DFT results

[r²SCAN] amorphous In-Ga-Zn oxide (In:Ga:Zn = 1:3:6), Zn atom (bonded to 5 O; 3.70 Å from the defect) at interstitial H (charge -1; as H on metal; nearest metals Zn at 1.6 Å, In at 2.2 Å, Zn at 2.6 Å, Ga at 2.7 Å and Ga at 3.1 Å) (remark: such values missed their lab check; a learned potential made the glass; usually not the lowest form at this charge; includes a lasting rearrangement of the glass): quadrupole coupling C_Q of ⁶⁷Zn = 12.7 MHz, field-gradient asymmetry η = 0.28
[r2SCAN-D4/SMD//B3LYP-D4 with no outer waters] aqueous conversion of [WO2(C3H4O3)(OH)(H2O)]⁻ (distorted octahedral, singlet, ligand bound by 1 alcohol O and 1 carboxyl O) to [WO2(C3H4O3)(OH)]⁻ (trigonal bipyramidal, singlet, ligand bound by 1 alcohol O and 1 carboxyl O), balanced by liquid water; ligand, in any protonation state: L-lactate (remark: not checked against measurements): standard Gibbs energy change at 25 °C = 4.6 kJ/mol
[r²SCAN] oxygen vacancy near the interface between amorphous Al2O3 and ZnO(11-20), in ZnO, 2.4 Å from interface 2, bonded to 4 Zn atoms (remark: one site in one model; not converged with the cell's size; the same calculation in HSE06 missed its lab check): transition level above valence band of ZnO (+2/0) = 0.99 eV
[TASK on r2SCAN+rVV10 geometries] a shorted capacitor of polar (Pca21) Hf0.5Zr0.5O2 (111) between Pt(111) electrodes, 6 cation planes thick, ordered alloy, fcc Pt strained to fit the film, abrupt single-domain model, polarization counted from cubic fluorite, with Ta in place of all the outermost cations and 1/2 O added for each outermost cation at its top interface, at the top electrode (remark: the same calculation in r2SCAN+rVV10 missed its lab check; an electrode reconstructed; includes any change in the interface's bonding): change in the electron barrier on polarization switching (pointing away from the electrode minus toward it) = -0.29 eV
[r2SCAN+rVV10] clean Ru(0001), gain peak (mostly the symmetric C-H stretch of CH3 bonded to Si) in the infrared difference spectrum (after less before, reacting groups only, field normal to the surface, 20 cm-1 line width) of the step SiMe3* → SiMe2* + Me* (earlier: SiMe3(NMe2) dissociates at its bond to NMe2), 1.0 nm² surface cell (remark: such values missed their lab check in r2SCAN+rVV10; the product may have lower forms): harmonic wavenumber = 3006 cm-1
[PBEsol (partly with r2SCAN force constants) + T-matrix] cubic AlP, Sn_Al defect, in the q = +1 charge state (remark: not checked against measurements; the defect's scattering is probably a little low; a charged defect's resonance can depend on the cell's size): lowest resonant phonon-scattering frequency (sharp or broad, from the scattering phase shifts) = 2.5 THz
[rev-vdW-DF2] the reaction CH3CH2OH* → CH3CHOH* + H* on Mo(110) precovered with 2.9 (CH3)3CN per nm², 1.75 nm² cell (remark: this method missed its lab check on clean surfaces' barriers): activation barrier from the adsorbed reactant = 0.73 eV, reverse activation barrier from the separately adsorbed products = 1.19 eV
[r²SCAN] monoclinic HfO2 (space group P21/c), Si on Hf's site next to Si on Hf's site, net spin 0 μB at charge 0 and 1 μB at charge -1 (remark: one charge is never the lowest (negative U); one vibration describes it poorly; such values missed their lab check): Huang Rhys factor (charge 0, from the geometry of charge -1) = 49, effective phonon energy (charge 0, along the 0/-1 configuration coordinate) = 45 meV, effective phonon energy (charge -1, along the 0/-1 configuration coordinate) = 30 meV
[r2SCAN on r2SCAN+rVV10 geometries] clean Ta(110), surface Ta atom (bonded to 10 Ta, and to N and F of the adsorbate; 0.2 Å above the adsorbate-free surface's top heavy atom) beside reacted NF3 (split into N (on Ta) and 3 × F (on Ta)), coverage 0.81 × 10¹⁴ cm⁻² (remark: other products may be lower): Bader charge of Ta (ground state) = 0.61 e, Bader charge of Ta (with the core hole, counting its charge) = 0.04 e
[LDA] bilayer CdCl2 (parallel, AbC BcA stacking), stacking sequence read from the bottom up, capital letters denote anions (remark: not checked against measurements): valence band maximum relative to the vacuum above = -7.962 eV, conduction band minimum relative to the vacuum above = -4.254 eV
[rev-vdW-DF2] hydroxylated α-Al2O3(0001), with 15.3 bridging OH per nm², band of the C-C stretch of CH3 bonded to C (mixed with the C-C stretch of CH2 bonded to C and Si; one mode per cell) at the reacting site after the step O-H* + Si(nPr)Cl3 → O-Si(nPr)Cl2* + HCl, 1.4 nm² cell (remark: the product may have lower forms): mean length of the stretching bonds = 1.530 Å
[HSE06-D3(BJ)//r2SCAN+rVV10] β-Si3N4(0001) with 6.0 NH2 and 6.0 NH per nm², reaction Ta-N-H* + AlCl3 → Ta-N-AlCl2* + HCl (next cycle's ligand exchange; following N-H* + TaCl5 → N-TaCl4* + HCl and then N-TaCl4* + NH3 → N-TaCl3(NH2)* + HCl and then N-TaCl3(NH2)* + NH3 → N-TaCl2(NH2)2* + HCl and then N-TaCl2(NH2)2* + NH3 → N-TaCl(NH2)3* + HCl and then N-TaCl(NH2)3* + NH3 → N-Ta(NH2)4* + HCl; the grafted Ta is bonded to one NH of the surface), 1.50 nm² cell (remark: r2SCAN+rVV10 missed its lab check on barriers; a higher saddle may lie on the way; a lower path may exist; the path ends above the lowest product, and the step's own rise may be far lower): overall barrier (largest rise from any state to a later one, desorption included) = 2.15 eV